Calculated properties

trigonal SrHgBi in P3m1, no. 156 (no spin) was studied in r2SCAN meta-GGA, where its enthalpy of formation equals -0.63 eV/atom. orthorhombic Na$_{2}$PdTeSe in Cmc2$_{1}$, no. 36 was studied in r2SCAN meta-GGA, where its enthalpy of formation equals -0.87 eV/atom. Within r2SCAN meta-GGA, tetragonal KGa$_{4}$ in I4/mmm, no. 139 is found to have an enthalpy of formation of -0.19 eV/atom. tetragonal Ca$_{2}$Pd$_{2}$H in P4/mmm, no. 123 was studied in r2SCAN meta-GGA, where its enthalpy of formation equals -0.64 eV/atom. trigonal LuCuSe$_{2}$ in P3m1, no. 156 was studied in HSE06 hybrid DFT, where its enthalpy of formation equals -1.39 eV/atom. ZrSnS3 in Pnma was studied in HSE06+D3, where its enthalpy of formation equals -1.27 eV/atom. tetragonal RaPd$_{2}$P$_{2}$ in P4/mmm, no. 123 was studied in r2SCAN meta-GGA, where its enthalpy of formation equals -0.84 eV/atom. Within r2SCAN meta-GGA, Li2TaP2 in P-3m1 is found to have an enthalpy of formation of -0.72 eV/atom. rhombohedral Li$_{3}$MgPdAu$_{3}$ in R$\bar{3}$m, no. 166 was studied in r2SCAN meta-GGA, where its enthalpy of formation equals -0.54 eV/atom. CaWN3 in C2/m was studied in r2SCAN meta-GGA, where its enthalpy of formation equals -0.80 eV/atom. Within HSE06 hybrid DFT, rhombohedral Li$_{3}$(CN$_{2}$)(OCN) in R3m, no. 160 is found to have an enthalpy of formation of -0.79 eV/atom. triclinic GaAlP$_{2}$N$_{4}$ in P1, no. 1 was studied in HSE06 hybrid DFT, where its enthalpy of formation equals -0.59 eV/atom. Ru2GaAl2 in I4mm was studied in r2SCAN meta-GGA, where its enthalpy of formation equals -0.64 eV/atom. tetragonal aluminum antimonate in I4$_{1}$md, no. 109 was studied in HSE06 hybrid DFT, where its enthalpy of formation equals -2.15 eV/atom. Within r2SCAN meta-GGA, Sc3Ir3SnP2 in P-6 is found to have an enthalpy of formation of -1.07 eV/atom. tetragonal LiSiBO$_{4}$ in I$\bar{4}$, no. 82 was studied in r2SCAN meta-GGA, where its enthalpy of formation equals -2.77 eV/atom. Within r2SCAN meta-GGA, orthorhombic MgPH in Ama2, no. 40 is found to have an enthalpy of formation of -0.44 eV/atom. Within rev-vdW-DF2, rhombohedral CaBiI$_{2}$ in R$\bar{3}$m, no. 166 is found to have an enthalpy of formation of -1.21 eV/atom. Within r2SCAN meta-GGA, tetragonal yttrium trihydride in I4/mmm, no. 139 is found to have an enthalpy of formation of -0.63 eV/atom. In the lab, YH3 (P-3c1) shows a formation enthalpy of -64 kcal/mol, or -0.694 eV/atom (298.15 K). Within r²SCAN+rVV10, rhombohedral LaGaSe$_{2}$ in R$\bar{3}$m, no. 166 is found to have an enthalpy of formation of -1.43 eV/atom. Within r2SCAN meta-GGA, tetragonal K$_{7}$Li$_{4}$Ca$_{4}$Au$_{4}$ in I4/mmm, no. 139 is found to have an enthalpy of formation of -0.35 eV/atom. Within r²SCAN+rVV10, La6Ge2I5Br2 in C2/m is found to have an enthalpy of formation of -1.61 eV/atom. rhombohedral MgCo$_{4}$Ge$_{3}$ in R3, no. 146 was studied in r2SCAN meta-GGA, where its enthalpy of formation equals -0.04 eV/atom. hexagonal lutetium monotelluride in P6$_{3}$/mmc, no. 194 was studied in r²SCAN+rVV10, where its enthalpy of formation equals -1.31 eV/atom. Pb2TeSe in R-3m was studied in r²SCAN+rVV10, where its enthalpy of formation equals -0.57 eV/atom. Within r2SCAN meta-GGA, MgAlGe in P4/nmm is found to have an enthalpy of formation of -0.05 eV/atom. beta-MoO3 in P21/c was studied in r²SCAN+D4, where its enthalpy of formation equals -2.09 eV/atom. Experiment gives MoO3 (molybdite, Pnma) a formation enthalpy of -745.2 kJ/mol (298 K). Within r2SCAN meta-GGA, tetragonal YBiV$_{2}$O$_{8}$ in I$\bar{4}$, no. 82 is found to have an enthalpy of formation of -2.69 eV/atom. Within r2SCAN meta-GGA, hexagonal ErMgTl in P$\bar{6}$2m, no. 189 is found to have an enthalpy of formation of -0.41 eV/atom. Within rev-vdW-DF2, monoclinic PdBrF in P2$_{1}$, no. 4 is found to have an enthalpy of formation of -0.76 eV/atom. Within r2SCAN meta-GGA, monoclinic Rb$_{2}$PbGeBr$_{6}$ in P2$_{1}$, no. 4 is found to have an enthalpy of formation of -1.32 eV/atom. Within r2SCAN meta-GGA, L12 Pt$_{3}$Ge is found to have an enthalpy of formation of -0.21 eV/atom.